Q: What does r2SCAN+rVV10 give for the band of the Si-O stretch of OH bonded to Si (3 modes per cell) at the reacting site before the step O-H* + O-Hf(OH)3* → (O)2Hf(OH)2* + H2O (earlier: HfCl4 binds at O-H and loses Cl as HCl, then H2O replaces the grafted group's Cl with OH, releasing HCl (three times)) on amorphous SiO2 with a surface OH density of 4.1 nm⁻² (A_cell = 1.5 nm²) (remark: one small patch, and a learned potential made the glass)?
A: The mean bond distance of the stretching bonds is 1.607 angstrom, the longitudinal Cartesian force constant between the bonded atoms is 30.0 eV/Å² and the fraction of the band's vibrational character from the assigned motion is 75 %.